Calculated properties

quartz (SiO2) in P3221, native Si interstitial, net spin 1 μB at charge +3 and 0 μB at charge +2
functional: r2SCAN
remark: one charge is never the lowest (negative U); an unsure charge correction; such values missed their lab check
PL FWHM (0 K, electron capture, initial charge +3): 0.66 eV

wurtzite GaN in P63mc, Ag on Ga's site, net spin 3 μB at charge +1 and 2 μB at charge 0
functional: HISS
remark: such values missed their lab check
PL FWHM (0 K, electron capture, initial charge +1): 0.36 eV
FWHM at 0 K of the luminescence from hole capture by a centre of charge 0: 0.35 eV

monoclinic Ga2O3, Cr replacing Ga, on the Ga site with 4 O neighbours at a mean 1.84 Å, net spin 0 μB at charge +3 and 1 μB at charge +2
functional: r2SCAN
remark: a lower electronic state was found; one charge would lose its carrier to a band; such values missed their lab check
PL FWHM (0 K, electron capture, initial charge +3): 0.54 eV

beta-Si3N4 in P63/m, Os on Si's site, net spin 1 μB at charge -5 and 0 μB at charge -6
functional: DD-r2SCAN
remark: an unsure charge correction; such values missed their lab check
FWHM at 0 K of the luminescence from hole capture by a centre of charge -6: 0.53 eV

monoclinic HfO2, interstitial Mo atom, net spin 0 μB at charge 0 and 1 μB at charge -1, in a metastable form at charge 0
functional: HISS
remark: a lower electronic state was found; the host also self-traps holes; such values missed their lab check
FWHM at 0 K of the luminescence from hole capture by a centre of charge -1: 0.39 eV

c-Si, substitutional Rh dopant, net spin 1 μB at charge 0 and 0 μB at charge -1
functional: r2SCAN
remark: such values missed their lab check
FWHM at 0 K of the luminescence from hole capture by a centre of charge -1: 0.12 eV

4H-SiC in P63mc, F on C's site, on the quasi-cubic site of C, net spin 1 μB at charge +2 and 0 μB at charge +1
functional: HISS
remark: one charge is never the lowest (negative U); such values missed their lab check
PL FWHM (0 K, electron capture, initial charge +2): 0.33 eV

monoclinic ZrO2 in P21/c, Ge on Zr's site, net spin 0 μB at charge 0 and 1 μB at charge -1
functional: HISS
remark: one charge is never the lowest (negative U); the host also self-traps holes; such values missed their lab check
FWHM at 0 K of the luminescence from hole capture by a centre of charge -1: 0.49 eV